DFT results

Ge$_{4}$PbS$_{2}$SnTe$_{4}$ in Cm, +1.5% isotropic strain within the (001) plane by DFT-PBEsol -> lowest Γ-point phonon frequency excluding acoustic modes (imaginary reported as negative) 39.93 cm-1
Cu$_{2}$Ir$_{2}$Pd in R$\bar{3}$m by PET-OMat-S (machine-learned potential) -> incompressibility 212 GPa
Mo$_{5}$Pt$_{3}$ in Cmmm by r2SCAN+SOC -> ΔH$_{f}$ -0.2 eV atom⁻¹
NbO$_{8}$P$_{2}$Sr in C2/m by DFT-PBEsol -> lowest Γ-point phonon frequency excluding acoustic modes (imaginary reported as negative) 25.16 cm-1
CaMgSb in I4/mmm by DFT-PBEsol -> ΔH$_{f}$ -0.8 eV atom⁻¹
MgGa2 in R-3m by TM -> electronic density of states near the Fermi level (within about 0.2 eV) 0.465 states/eV per atom, ⟨v$_{F}$⟩ 9.331 10⁵ m/s
BaLa$_{2}$Se$_{3}$ in P$\bar{3}$m1 by DFT-r2SCAN -> lowest Γ-point phonon frequency excluding acoustic modes (imaginary reported as negative) 73.02 cm-1
Co$_{2}$W in Immm by PET-OMat-S (machine-learned potential) -> ΔH$_{f}$ 0.0 eV atom⁻¹
Ag$_{2}$CdSSe$_{3}$Sn in Pm by DFT-HSE06 (remark: doubtful: this method may have relaxed the cell to another structure than the given one) -> computed electronic band gap 0.2 eV
SrPtSn2Si in I4mm, on the lattice of BaPtSn2Si by DFT-r2SCAN -> electronic density of states near the Fermi level (within about 0.2 eV) 0.286 states/eV per atom
A15 GeMo$_{3}$ by DFT-r2SCAN -> ΔH$_{f}$ -0.2 eV atom⁻¹ [experiment: formation enthalpy -21 kJ/mol]
MoNi$_{2}$Pt in I$\bar{4}$m2 by r2SCAN+rVV10 -> electronic density of states near the Fermi level (within about 0.2 eV) 0.742 states/eV per atom, ⟨v$_{F}$⟩ 3.220 10⁵ m/s
NbVAu2 in P4/mmm, +0.75% biaxial strain in the (110) plane by optPBE-vdW -> lowest Γ-point phonon frequency excluding acoustic modes (imaginary reported as negative) 69.45 cm-1
chalcopyrite As$_{2}$GeZn, +3.6% isotropic strain within the (110) plane by DFT-r2SCAN -> out-of-plane strain normal to (110) -1.635 %
CNNb$_{2}$W$_{2}$ in I$\bar{4}$m2 by DFT-r2SCAN -> V/N 13 Å³ per atom
Cu$_{2}$GaInTe$_{4}$ in I$\bar{4}$, +2.25% isotropic strain within the (110) plane by DFT-PBEsol -> energy difference ΔE with respect to the unstrained lattice 8.529 meV atom⁻¹, average in-plane normal stress (+ tensile, − compressive) 2.100 GPa
Cs4SnPbSb4 in I222 by mBEEF -> ΔH$_{f}$ -0.4 eV atom⁻¹
Al$_{2}$GaLaZn in Imm2 by DFT-PBEsol -> electronic density of states near the Fermi level (within about 0.2 eV) 0.286 states/eV per atom, G$_{Hill}$ 41.74 GPa, Young's modulus (Voigt–Reuss–Hill average) 106.0 GPa, ħω_p (directional average) 3.403 eV, (ρλ)_avg over directions 27.33 10⁻¹⁶ Ω m², Poisson's ratio (Voigt–Reuss–Hill average) 0.270
CrGaNb$_{2}$O$_{8}$ in C2/m by DFT-PBEsol -> V/N 12 Å³ per atom
K2ScRuO6 in Amm2 by DFT-PBEsol (remark: doubtful: the run may have ended in a false, metastable or unconverged electronic or spin state) -> net spin moment 0.1 μB/atom
Al2SSe2 in Cc, -1% biaxial strain in the (010) plane by DFT-PBEsol -> V/N 23 Å³ per atom
Sc2Rh3Ge in R-3m by MACE-MPA-0 (machine-learned potential) -> V/N 17 Å³ per atom
Sn$_{2}$TiZr$_{5}$ in I4/mmm, strained +1.5% in shear between [001] and [110] by TM -> electronic density of states near the Fermi level (within about 0.2 eV) 1.226 states/eV per atom, energy difference ΔE with respect to the unstrained lattice 0.992 meV atom⁻¹, tangential stress 1.237 GPa
LaO$_{6}$PtSb in P312, -0.8% isotropic strain within the (0001) plane by DFT-r2SCAN -> computed electronic band gap 2.9 eV